Computed values

formula, space group, method, result
AuCa₅Si₂, No. 140, r2SCAN, N(E_F) with SOC 0.52 per eV per atom
AcKSeTe, No. 160, HSE06, calculated band gap E_g 2.68 eV
C₁₄H₁₈Cu₂N₂O₁₄, No. 2, r2SCAN+rVV10, elastic stiffness constant C45 7.7 GPa; elastic stiffness constant C46 8.7 GPa; elastic stiffness constant C56 19.0 GPa
RbTbP4O12, P21/c, r2SCAN, electric field gradient V_zz at Rb -3.29 ×10²¹ V/m²; EFG asymmetry parameter η at the Rb site 0.47; magnitude of the Rb quadrupole coupling constant 10.6 MHz; highest Rb NQR frequency 5.49 MHz
Cu₅Y₄Zr, No. 123, r2SCAN, ⟨V_Bader⟩(Y) 16.7 Å3; ⟨V_Bader⟩(Zr) 16.1 Å3; ⟨V_Bader⟩(Cu) 23.5 Å3
C₁₂H₁₃NO₃RuSi, No. 2, r2SCAN+rVV10, energy offset between the first and second valence bands 0.00 eV
BaGeIrMg₂, No. 123, r2SCAN, imaginary dielectric function ε_2 (interband only) at 0.5 eV 5.8; imaginary dielectric function ε_2 (interband only) at 0.75 eV 8.1; imaginary dielectric function ε_2 (interband only) at 1 eV 11; imaginary dielectric function ε_2 (interband only) at 1.25 eV 9.2; imaginary dielectric function ε_2 (interband only) at 1.5 eV 10; imaginary dielectric function ε_2 (interband only) at 2 eV 13
Co₂P₂Sc, No. 129, r2SCAN, ⟨V_Bader⟩(Sc) 10.4 Å3; ⟨V_Bader⟩(Co) 11.5 Å3; ⟨V_Bader⟩(P) 15.2 Å3